SrAl2H2 [P-3m1], (11-20) surface, 9.0 Å film; vdW-DF2; work function φ 3.98 eV